Computed values

compound, case, method, remark, "d_H-Ge (new bond, final state) [Å]"
Ge(001)-(2×1) with no spectator adsorbates around the reaction site, "reaction Ga(C2H5)2* → GaC2H5* + H* + C2H4(g) (β-hydride elimination; the group's β H atom goes to a surface Ge atom that is three or more bonds from its site) at the two atoms of one dimer (Ge-Ga(C2H5)2 and Ge-H), lateral cell area of 2.56 nm²", r2SCAN+rVV10, the surface rearranged as it relaxed, 1.54